DFT results

Crystal & Symmetry & System & Functional & Remark & Vibrational frequency below which modes carry 50% of the phonon heat flux [THz] & Phonon MFP at 50% thermal conductivity accumulation [nm] \\
\hline
cubic InAs & F-43m & Ni substituting for In (NiIn), charge q = 0, 2S = 3, n_def = 1×10²⁰ cm⁻³, T = 300 K, BTE-RTA & r²SCAN + T-matrix and Boltzmann transport & this method missed its lab check; leaves out scattering by the defect's spin or reorientation; the change in the bonds probably reaches beyond the atoms calculated; the host's gap nearly or wholly closes in this functional & 0.98 & 400 \\
rutile SnO2 & P4_2/mnm & Be substituting for Sn (BeSn), RTA at 300 K, 1×10²⁰ cm⁻³ defects in the -2 charge state, Be displaced from the lattice site on relaxation, without phonon–carrier scattering & r²SCAN + T-matrix and Boltzmann transport & this method missed its lab check on dopants that give free carriers; the defect's scattering is probably a little low & 2.3 & 67 \\
4H-SiC & - & Nb substituting for Si (NbSi), 4H stacking, cubic-like k site of Si, uncharged, 1 unpaired electron, defect density 1×10²⁰ cm⁻³, at 300 K, within the RTA & HSE06 (partly with r²SCAN force constants) + T-matrix and Boltzmann transport & the same calculation in r2SCAN missed its lab check; leaves out scattering by the defect's spin or reorientation; rough, as its electronic state depends on the k-points; the force constants are rough & 5.6 & 98 \\
monoclinic Ga2O3 & - & Pb substituting for Ga (PbGa), octahedral Ga site, +1 charge state, phonon-carrier scattering neglected, defect concentration 1×10²⁰ cm⁻³, 300 K, RTA & HSE06 (partly with r²SCAN force constants) + T-matrix and Boltzmann transport & the same calculation in r2SCAN missed its lab check on dopants that give free carriers; the defect's scattering is probably a little low & 2.0 & 51 \\
c-In2O3 & - & N substituting for O (NO), charge state -1, free-carrier scattering neglected, defect concentration 1 × 10²⁰ cm⁻³, T = 300 K, RTA & r²SCAN + T-matrix and Boltzmann transport & this method missed its lab check on dopants that give free carriers; the defect's scattering is probably a little low & 1.6 & 120 \\
zinc-blende ZnSe & F-43m & Si on Zn's site, charge +2, no free-carrier scattering, 1e20 defects/cm³, 300 K, relaxation-time approximation & HSE06 (partly with r²SCAN force constants) + T-matrix and Boltzmann transport & the same calculation in r2SCAN missed its lab check on dopants that give free carriers; the defect's scattering is probably a little low & 1.2 & 160 \\
zincblende BP & F-43m & Ta interstitial (Ta_i), charge state +1, free-carrier scattering neglected, defect concentration 1 × 10²⁰ cm⁻³, T = 300 K, RTA & PBEsol (partly with r²SCAN force constants) + T-matrix and Boltzmann transport & the same calculation in r2SCAN missed its lab check on dopants that give free carriers; from a small supercell, whose images affect the defect strongly & 2.5 & 160 \\
cubic ZnTe & - & F substituting for Te (FTe), RTA at 300 K, 1×10²⁰ cm⁻³ defects in the +1 charge state, F displaced from the lattice site on relaxation, without phonon–carrier scattering & PBEsol (partly with r²SCAN force constants) + T-matrix and Boltzmann transport & the same calculation in r2SCAN missed its lab check on dopants that give free carriers; the defect's scattering is probably a little low & 0.79 & 170 \\
zincblende GeSi & - & Pt interstitial (Pt_i), chemically ordered cell with 1 × 10²⁰ neutral defects per cm³, at 300 K within the relaxation time approximation & HSE06 (partly with r²SCAN force constants) + T-matrix and Boltzmann transport & the same calculation in r2SCAN missed its lab check; may not be converged in the phonon mesh; from a small supercell, whose images affect the defect strongly; the real, disordered material conducts heat much less well; rough, as an atom is too loosely held to be harmonic & 1.5 & 150 \\
cubic BAs & F-43m & W interstitial (W_i), charge state 0, defect concentration 1×10²⁰ cm⁻³, T = 300 K, within the RTA & HSE06 (partly with r²SCAN force constants) + T-matrix and Boltzmann transport & the same calculation in r2SCAN missed its lab check; from a small supercell, whose images affect the defect strongly & 1.1 & 1700 \\
BN & F-43m & Cu on B's site, charge -1, 1 unpaired electron, no free-carrier scattering, 1e20 defects/cm³, 300 K, relaxation-time approximation & r²SCAN + T-matrix and Boltzmann transport & this method missed its lab check on dopants that give free carriers; the defect's scattering is probably a little low; leaves out scattering by the defect's spin or reorientation; rough, as its electronic state depends on the k-points; the force constants are rough & 10 & 70 \\
alpha-Al2O3 & R-3c & H substituting for O (HO), charge state -2, 1 unpaired electron, off-center H, resembling a vacancy-interstitial pair, phonon-carrier scattering neglected, defect concentration 1×10²⁰ cm⁻³, 300 K, RTA & HSE06 (partly with r²SCAN force constants) + T-matrix and Boltzmann transport & the same calculation in r2SCAN missed its lab check on dopants that give free carriers; the defect's scattering is probably a little low; leaves out scattering by the defect's spin or reorientation & 4.3 & 34 \\
zinc-blende AlAs & F-43m & Ge on As's site, charge +1, 2 unpaired electrons, no free-carrier scattering, 1e20 defects/cm³, 300 K, relaxation-time approximation & PBEsol (partly with r²SCAN force constants) + T-matrix and Boltzmann transport & the same calculation in r2SCAN missed its lab check on dopants that give free carriers; the defect's scattering is probably a little low; leaves out scattering by the defect's spin or reorientation; rough, as its electronic state depends on the k-points; sensitive to a small gap between the defect's levels & 1.6 & 260 \\
monoclinic HfO2 & - & Au substituting for Hf (AuHf), charge state -3, off-site Au (interstitial–vacancy-like), free-carrier scattering neglected, defect concentration 1×10²⁰ cm⁻³, 300 K, RTA & PBEsol (partly with r²SCAN force constants) + T-matrix and Boltzmann transport & the same calculation in r2SCAN missed its lab check on dopants that give free carriers; the defect's scattering is probably a little low; the host's anharmonic force constants fit less well than usual & 2.3 & 16 \\
wurtzite AlN & P6_3mc & Ti substituting for Al (TiAl), within the relaxation time approximation at 300 K, 1 × 10^20 defects per cm^3, each with charge -1 and 2 unpaired electrons, no scattering by free carriers & PBEsol (partly with r²SCAN force constants) + T-matrix and Boltzmann transport & the same calculation in r2SCAN missed its lab check on dopants that give free carriers; the defect's scattering is probably a little low; leaves out scattering by the defect's spin or reorientation & 3.2 & 380 \\
argutite (GeO2) & - & Mg interstitial (Mg_i), charge state +2, free-carrier scattering neglected, defect concentration 1 × 10²⁰ cm⁻³, T = 300 K, RTA & r²SCAN + T-matrix and Boltzmann transport & this method missed its lab check on dopants that give free carriers; the defect's scattering is probably a little low & 3.5 & 56 \\
wurtzite GaN & P63mc & Mn on Ga's site, charge +2, 2 unpaired electrons, no free-carrier scattering, 1e20 defects/cm³, 300 K, relaxation-time approximation & PBEsol (partly with r²SCAN force constants) + T-matrix and Boltzmann transport & the same calculation in r2SCAN missed its lab check on dopants that give free carriers; the defect's scattering is probably a little low; leaves out scattering by the defect's spin or reorientation; the change in the bonds probably reaches beyond the atoms calculated; from a small supercell, whose images affect the defect strongly & 2.2 & 830 \\